Calculated properties

monoclinic Zr4CO (space group P2/m, No. 10) | DFT-r2SCAN | lowest optical phonon at the zone centre (negative if imaginary) 112.2 cm⁻¹
tetragonal CuPtCd4 (space group P4/mmm, No. 123) | DFT-r2SCAN | density of states within about 0.4 eV of the Fermi level 0.379 states/eV per atom | highest zone-centre vibration of the computed cell 163.9 cm⁻¹
Al2NP (space group Cm), -2% uniaxial strain along [100] | DFT-r2SCAN | energy relative to the unstrained cell 4.408 meV/atom | uniaxial stress, positive in tension -4.737 GPa
trigonal LaRhPoO6 (space group P312, No. 149) | DFT-PBEsol | lowest optical phonon at the zone centre (negative if imaginary) 100.4 cm⁻¹